transition-state theory on optB88-vdW//r2SCAN+rVV10 predicts that the reaction AlEt3 → AlEt2* + Et* (AlEt3 = triethylaluminium) at a full inhibitor layer of aniline (bound by aniline → C6H6N* + ½ H2; 1.9 per nm²) on bare Ru(0001) (1.57 nm² cell, gas at 10 Pa) (remark: not checked against measurements; from a constrained structure, not a true saddle; with estimated vibrations) has an Arrhenius activation energy at 250 °C, relative to the adsorbed state of 0.89 eV, a log10 of the rate constant from the adsorbed state in s⁻¹ at 250 °C of 4.5, a log10(k_rev/s⁻¹) at 250 °C of 1.9 and a log10 of the fraction of impinging molecules that react at 250 °C of -0.1.

transition-state theory on r2SCAN+rVV10 gives the reaction O-H* + Ru(tmm)(CO)3 → O-Ru(CO)3(tmm·H)* (Ru(tmm)(CO)3 = tricarbonyl(trimethylenemethane)ruthenium) at a full inhibitor layer of bis(dimethylamino)dimethylsilane (bound by SiMe2(NMe2)2 + H* → SiC4H12N* + C2H7N; 3.1 per nm²), less one molecule per cell, on amorphous Ta2O5 film surface with an areal OH density of 4.7/nm² (1.27 nm² periodic slab, gas held at 10 Pa) (remark: not checked against measurements; from a constrained structure, not a true saddle; one patch of a glass that a learned potential made; the slab has a lower form; with estimated vibrations) an Arrhenius activation energy at 250 °C, relative to the adsorbed state of 1.10 eV, a log10 of the pre-exponential factor for the reaction from the adsorbed state in s⁻¹ at 250 °C of 12.9, a log10 of the rate constant from the adsorbed state in s⁻¹ at 250 °C of 2.3, a log10(k_rev/s⁻¹) at 250 °C of 4.3 and a log10 of the gross forward rate per site in s⁻¹ at 250 °C, not corrected for the reverse reaction of -7.0.

transition-state theory on HSE06-D3(BJ)//r2SCAN+rVV10 gives the reaction C5HF6O2* + H2O → Hhfac + OH* at a full inhibitor layer of hexafluoroacetylacetone (enol) (bound by Hhfac + NH2* → C5HO2F6* + NH3; 1.7 per nm²) on amorphous Si3N4 with 4.3 NH2 and 4.3 NH per nm² (1.16 nm² cell, gas at 10 Pa) (remark: r2SCAN+rVV10 missed its lab check on layers' densities and losses; its edge-sharing tetrahedra may be unusually reactive; one patch of a glass that a learned potential made; the slab has a lower form) an Arrhenius activation energy at 250 °C, relative to the adsorbed state of 1.16 eV, a log10 of the rate constant from the adsorbed state in s⁻¹ at 250 °C of -0.7, a log10(k_rev/s⁻¹) at 250 °C of -3.1, an Arrhenius-form activation energy for release of the gaseous product from the surface at 250 °C of 0.66 eV, a log10(k_des/s⁻¹) of the gaseous product at 250 °C of 10.9 and a log10 of the fraction of impinging molecules that react at 250 °C of -14.1.

transition-state theory on r2SCAN+rVV10 predicts that the reaction Mo(CO)6 → Mo(CO)5* + CO* at a full inhibitor layer of butanethiol (bound by BuSH → C4H9S* + ½ H2; 5.9 per nm²) on Mo (110), bare (1.54 nm² periodic slab, gas held at 10 Pa) (remark: not checked against measurements; a higher saddle may lie on the way; from a constrained structure, not a true saddle; the inhibitors move aside, over an unknown barrier; the top may be a constrained point on the way into the layer; with estimated vibrations) has an Arrhenius activation energy at 250 °C, relative to the adsorbed state of 1.61 eV, a log10 of the pre-exponential factor for the reaction from the adsorbed state in s⁻¹ at 250 °C of 10.4, a log10 of the rate constant from the adsorbed state in s⁻¹ at 250 °C of -5.2 and a log10 of the fraction of impinging molecules that react at 250 °C of -18.9.

transition-state theory on rev-vdW-DF2//r2SCAN+rVV10 predicts that the reaction OH* + triazole → C2H2N3* + H2O (triazole = 1,2,4-triazole) on methylated amorphous SiO2 with 2.8 × 10¹⁴ Si-CH3/cm² and 1.4 × 10¹⁴ OH/cm² (SiOCH model) (1.45 nm² periodic slab, gas held at 10 Pa) (remark: this method missed its lab check on sticking probabilities; one patch of a glass that a learned potential made; the slab may have a lower form) has an Arrhenius activation energy at 250 °C, relative to the adsorbed state of 1.46 eV, a log10 of the rate constant from the adsorbed state in s⁻¹ at 250 °C of -2.0, a log10(k_rev/s⁻¹) at 250 °C of 8.7 and a log10 of the fraction of impinging molecules that react at 250 °C of -11.0.

transition-state theory on r2SCAN+rVV10 gives the reaction O-H* + Zr(NMe2)4 → O-Zr(NMe2)3* + HNMe2 (Zr(NMe2)4 = tetrakis(dimethylamido)zirconium) at a full inhibitor layer of (dimethylamino)trimethylsilane (bound by SiMe3(NMe2) + H* → SiC3H9* + C2H7N; 3.0 per nm²), less one molecule per cell, on hydroxylated ZrO2(-111) in the monoclinic phase, with 4.5 bridging OH/nm² (1.33 nm² periodic slab, gas held at 10 Pa) (remark: not checked against measurements; a higher saddle may lie on the way; an unconfirmed saddle; with estimated vibrations) an Arrhenius activation energy at 250 °C, relative to the adsorbed state of 0.54 eV, a log10 of the pre-exponential factor for the reaction from the adsorbed state in s⁻¹ at 250 °C of 13.1, a log10 of the rate constant from the adsorbed state in s⁻¹ at 250 °C of 7.8, a log10(k_rev/s⁻¹) at 250 °C of 5.0 and a log10 of the fraction of impinging molecules that react at 250 °C of -4.5.

transition-state theory on HSE06-D3(BJ)//r2SCAN+rVV10 gives the reaction [CH3O3S]* + MoO2Cl2 → Cl* + [CH3O3S]MoO2Cl at a full inhibitor layer of methanesulfonic acid (bound by MeSO3H + OH* → CH3SO3* + H2O; 3.6 per nm²) on amorphous Al2O3 film surface with an areal OH density of 7.2/nm² (1.11 nm² periodic slab, gas held at 10 Pa) (remark: not checked against measurements; from a constrained structure, not a true saddle; one patch of a glass that a learned potential made; the slab has a lower form; the true top may be higher; with estimated vibrations) an Arrhenius activation energy at 400 °C, relative to the adsorbed state of 1.21 eV, a log10 of the rate constant from the adsorbed state in s⁻¹ at 400 °C of 4.2 and a log10 of the fraction of impinging molecules that react at 400 °C of -7.1.

transition-state theory on r2SCAN+rVV10 predicts that the reaction AlEt3 → C6H14Al* + H* (by C-H scission; AlEt3 = triethylaluminium) on Cu (111), bare (0.88 nm² periodic slab, gas held at 10 Pa) (remark: this method missed its lab check on sticking probabilities; crowded by its periodic images) has an Arrhenius activation energy at 250 °C, relative to the adsorbed state of 0.84 eV, a log10 of the pre-exponential factor for the reaction from the adsorbed state in s⁻¹ at 250 °C of 13.3, a log10 of the rate constant from the adsorbed state in s⁻¹ at 250 °C of 5.3, a log10(k_rev/s⁻¹) at 250 °C of 6.5 and a log10 of the fraction of impinging molecules that react at 250 °C of -0.1.

transition-state theory on r2SCAN+rVV10 gives the reaction [C5H6O2]H* + Hf(NMe2)4 → [C5H6O2]Hf(NMe2)3* + HNMe2 (Hf(NMe2)4 = tetrakis(dimethylamido)hafnium) at a full inhibitor layer of acetylacetone (enol) (bound by Hacac → C5H7O2* + ½ H2; 2.4 per nm²) on Pt (111), bare (1.67 nm² periodic slab, gas held at 10 Pa) (remark: not checked against measurements; with estimated vibrations) an Arrhenius activation energy at 250 °C, relative to the adsorbed state of 0.12 eV, a log10 of the pre-exponential factor for the reaction from the adsorbed state in s⁻¹ at 250 °C of 13.1, a log10 of the rate constant from the adsorbed state in s⁻¹ at 250 °C of 11.9, a log10(k_rev/s⁻¹) at 250 °C of -2.5, an Arrhenius-form activation energy for release of the gaseous product from the surface at 250 °C of 0.78 eV and a log10 of the pre-exponential factor for product desorption in s⁻¹ at 250 °C of 17.5.

transition-state theory on ωB97M-V//r2SCAN+rVV10 predicts that the reaction O-H* + Ru(EtCp)2 → O-Ru(EtCp)* + EtCpH (Ru(EtCp)2 = bis(ethylcyclopentadienyl)ruthenium) at a full inhibitor layer of bis(dimethylamino)dimethylsilane (bound by SiMe2(NMe2)2 + H* → SiC4H12N* + C2H7N; 1.7 per nm²) on amorphous HfO2 film surface with an areal OH density of 6.7/nm² (1.19 nm² periodic slab, gas held at 10 Pa) (remark: not checked against measurements; a surface atom is drawn up, over an unknown barrier; an unconfirmed saddle; one patch of a glass that a learned potential made; with estimated vibrations) has an Arrhenius activation energy at 250 °C, relative to the adsorbed state of 4.21 eV, a log10 of the rate constant from the adsorbed state in s⁻¹ at 250 °C of -28.1, a log10(k_rev/s⁻¹) at 250 °C of 7.0 and a log10 of the fraction of impinging molecules that react at 250 °C of -38.5.

transition-state theory on optB88-vdW//r2SCAN+rVV10 predicts that the reaction Mo(cht)(CO)3 → Mo(cht)(CO)2* + CO* (Mo(cht)(CO)3 = tricarbonyl(cycloheptatriene)molybdenum) at a full inhibitor layer of acetylacetone (enol) (bound by Hacac → C5H7O2* + ½ H2; 2.7 per nm²) on W (110), bare (1.48 nm² periodic slab, gas held at 10 Pa) (remark: not checked against measurements; from a constrained structure, not a true saddle; other bonds change too; the top may be a constrained point on the way into the layer; with estimated vibrations) has an Arrhenius activation energy at 250 °C, relative to the adsorbed state of 1.98 eV, a log10 of the rate constant from the adsorbed state in s⁻¹ at 250 °C of -9.7, a log10(k_rev/s⁻¹) at 250 °C of -6.7 and a log10 of the fraction of impinging molecules that react at 250 °C of -21.5.

transition-state theory on optB88-vdW//r2SCAN+rVV10 predicts that the reaction MoCl5 → MoCl4* + Cl* at a full inhibitor layer of (dimethylamino)trimethylsilane (bound by SiMe3(NMe2) → SiC5H14N* + ½ H2; 2.0 per nm²), less one molecule per cell, on Co (0001), bare (1.47 nm² periodic slab, gas held at 10 Pa) (remark: not checked against measurements; with estimated vibrations) has an Arrhenius activation energy at 400 °C, relative to the adsorbed state of 0.21 eV, a log10 of the rate constant from the adsorbed state in s⁻¹ at 400 °C of 11.7, a log10(k_rev/s⁻¹) at 400 °C of 12.9 and a log10 of the gross forward rate per site in s⁻¹ at 400 °C, not corrected for the reverse reaction of 4.1.

transition-state theory on ωB97M-V//r2SCAN+rVV10 predicts that the reaction C5H7O2* + H2 → Hacac + H* at a full inhibitor layer of acetylacetone (enol) (bound by Hacac + OH* → C5H7O2* + H2O; 2.0 per nm²) on amorphous TiO2 with 4.1 OH per nm² (1.46 nm² cell, gas at 10 Pa) (remark: r2SCAN+rVV10 missed its lab check on layers' densities and losses; one patch of a glass that a learned potential made) has an Arrhenius activation energy at 250 °C, relative to the adsorbed state of 1.81 eV, a log10 of the rate constant from the adsorbed state in s⁻¹ at 250 °C of -6.1, a log10(k_rev/s⁻¹) at 250 °C of 12.2, an Arrhenius-form activation energy for release of the gaseous product from the surface at 250 °C of 0.55 eV, a log10(k_des/s⁻¹) of the gaseous product at 250 °C of 12.9 and a log10 of the fraction of impinging molecules that react at 250 °C of -18.9.

transition-state theory on r2SCAN+rVV10 gives the reaction MoCp2H2 → MoH2(C5H5)* + C5H5* (MoCp2H2 = bis(cyclopentadienyl)dihydridomolybdenum) at a full inhibitor layer of aniline (bound by aniline → C6H6N* + ½ H2; 4.5 per nm²) on bare TiN(100) (1.78 nm² cell, gas at 10 Pa) (remark: not checked against measurements; from a constrained structure, not a true saddle; its electronic state is in doubt; the inhibitors move aside, over an unknown barrier; with estimated vibrations) an Arrhenius activation energy at 250 °C, relative to the adsorbed state of 4.43 eV, a log10 of the pre-exponential factor for the reaction from the adsorbed state in s⁻¹ at 250 °C of 12.3 and a log10 of the rate constant from the adsorbed state in s⁻¹ at 250 °C of -30.4.

transition-state theory on HSE06-D3(BJ)//r2SCAN+rVV10 predicts that the reaction Si-H* + SiH3Me → Si-SiH2Me* + H2 (SiH3Me = methylsilane) on hydrogen-terminated silicon (110) surface with one H atom on each topmost Si (1.25 nm² periodic slab, gas held at 10 Pa) (remark: r2SCAN+rVV10 missed its lab check on sticking probabilities; a lower path may exist) has an Arrhenius activation energy at 250 °C, relative to the adsorbed state of 2.38 eV, a log10 of the rate constant from the adsorbed state in s⁻¹ at 250 °C of -11.1, a log10(k_rev/s⁻¹) at 250 °C of -13.1 and a log10 of the fraction of impinging molecules that react at 250 °C of -24.0.

transition-state theory on rev-vdW-DF2//r2SCAN+rVV10 gives the reaction O-H* + Ru(tmm)(CO)3 → O-Ru(CO)3(tmm·H)* (Ru(tmm)(CO)3 = tricarbonyl(trimethylenemethane)ruthenium) at a full inhibitor layer of butylphosphonic acid (bound by BuPO3H2 + OH* → PC4H10O3* + H2O; 1.4 per nm²) on amorphous WO3 with 4.1 OH/nm² (model of the native oxide on W) (1.46 nm² periodic slab, gas held at 10 Pa) (remark: not checked against measurements; one patch of a glass that a learned potential made; with estimated vibrations) an Arrhenius activation energy at 250 °C, relative to the adsorbed state of 0.70 eV, a log10 of the rate constant from the adsorbed state in s⁻¹ at 250 °C of 5.8, a log10(k_rev/s⁻¹) at 250 °C of 5.6 and a log10 of the gross forward rate per site in s⁻¹ at 250 °C, not corrected for the reverse reaction of -2.6.